{"formula": "In4AlGaAs4Sb2", "sg": "C2", "xc": "mBJ", "calculated band gap [eV]": 0.56}